[r²SCAN] Cd1 Ir2 S4 [No. 227]: average Bader volume per Cd atom = 21.2 Å^3, average Bader volume per Ir atom = 16.1 Å^3, average Bader volume per S atom = 20.1 Å^3
[r²SCAN] Ag1 Cu1 In4 [No. 140]: average Bader volume per Cu atom = 15.4 Å^3, average Bader volume per Ag atom = 20.8 Å^3, average Bader volume per In atom = 22.7 Å^3
[r2SCAN+rVV10] Na1 Pa1 Pu1 S4 [No. 74]: average Bader volume per Na atom = 10.8 Å^3, average Bader volume per Pa atom = 20.5 Å^3, average Bader volume per Pu atom = 20.8 Å^3, average Bader volume per S atom = 35.5 Å^3
[r2SCAN+rVV10] Bi3 K3 Np1 S8 [No. 166]: average Bader volume per K atom = 21.5 Å^3, average Bader volume per Bi atom = 22.1 Å^3, average Bader volume per Np atom = 19.1 Å^3, average Bader volume per S atom = 32.9 Å^3